With r²SCAN with HSE06 band edges, we obtain for the interface between YZn₁₂ and 4H-SiC (000-1) (remark: this method failed its lab check) an Ec − EF at the interface of 2.52 eV and an EF − Ev at the interface of 0.61 eV.